Computed values

amorphous InGaZnO4 (cooled at 3 K/ps), In atom (neighbours O at 2.05, 2.06, 2.13, 2.18 and 2.30 Å; nearest metal Zn at 3.12 Å; 4.36 Å from the defect) at interstitial H (charge 0; as H on metal; nearest metals Zn at 1.8 Å, Zn at 1.9 Å, Ga at 2.5 Å, Zn at 2.8 Å and Ga at 3.2 Å) by LAK on r2SCAN geometries (remark: a learned potential made the glass; the structure isn't a minimum in HSE06; the isotropic part lacks core polarization; this form is never the stable one in HSE06) → isotropic ¹¹⁵In hyperfine coupling -66.5 MHz, principal ¹¹⁵In hyperfine value (smallest in size) -60.6 MHz, principal ¹¹⁵In hyperfine value (middle in size) -68.9 MHz, principal ¹¹⁵In hyperfine value (largest in size) -70.2 MHz